AlN [P63mc], cleavage through a sheet of S on N sites in the (10-10) plane, wurtzite structure, 1.62 S per nm² or 1 per 4 primitive cells of the plane, neutral cell, cut between atomic planes 1.79 Å apart, with Al and N outermost on both sides; r2SCAN (remark: on a k-mesh that may miss the band edges); theoretical Eg (rigid opening δ = 0.25 Å) 0.59 eV; theoretical Eg (rigid opening δ = 0.45 Å) 0.39 eV; theoretical Eg (rigid opening δ = 0.65 Å) 0.18 eV; theoretical Eg (rigid opening δ = 0.9 Å) 0.00 eV; theoretical Eg (rigid opening δ = 1.4 Å) 0.00 eV; theoretical Eg (rigid opening δ = 2.2 Å) 0.00 eV